tetragonal (P42/nmc) ZrO2 with La on 12.5% of the cation sites and compensating vacancies on 3.12% of the O sites, with the dopants filling adjacent cation planes in turn, normal to the polar phase's a axis, fully relaxed Zr28La4O62 supercell
functional: r²SCAN+rVV10
remark: the tetragonal cell is distorted, and is tetragonal only on average; the cell is held, and may deform if free
mean Born effective charge of La: 4.28 e
mean Born effective charge of Zr: 5.40 e
mean Born effective charge of O: -2.71 e